Calculated properties

Formula & Case & Method & Remark & Mean H-Si ICOHP (added H bonded to 1 Si) [eV] & Mean H-Si bond order ICOBI (added H bonded to 1 Si) \\
\hline
initially bare β-Si3N4(10-10), after adsorbing 6.0 H per nm² & 1.32 nm² cell & r²SCAN+rVV10 & a rebuilt layer, which a real surface needn't reach; from a provisional projection & -6.26 & 0.84 \\